Calculations on Br$_2$ on a Si(100)-(2×1) slab whose dimer atoms each carry one H (coverage 0.85 per nm², reacted: split into 2 × Br (on Si), 1 Br-Br bond opened) with r2SCAN+rVV10 (remark: not checked against measurements; other products may be lower) yield a reactive adsorption energy E$_{ads}$ vs. gas-phase adsorbate (more negative = stronger binding) of -2.86 eV.